Calculated properties

amorphous Ta79Nb21 oxide | r2SCAN+rVV10 (remark: a learned potential made the glass) | mass density (ρ): 6.627 g/cm3 | elastic modulus (E): 89.496 GPa | average cation coordination number: 5.560 | bond length (mean): 1.951 Å | energy of formation ΔEf: -2.991 eV per atom
non-crystalline Si0.79La0.21O1.43N0.31 | a learned potential | mass density (ρ): 3.360 g/cm3 | number density (ρN): 70.567 atoms/nm³ | average cation coordination number: 4.600